First-principles data

α-cristobalite SiO2(101) with 4.9 F per nm², etch step (*O)2SiF2 + Cl(g) → (*O)SiClF2 + *O• (Cl• breaking the Si-O back bond, from the Si side; once the site has reacted with 1 HF), 1.63 nm² cell; transition-state theory on HSE06-D3(BJ)//r2SCAN+rVV10 with a CCSD(T) cluster correction (remark: this method missed its lab check on barriers; semilocal DFT tends to lower or remove radicals' barriers); log10 of the rate coefficient in s⁻¹ for crossing the activation barrier from the adsorbed state, 25 °C -21.8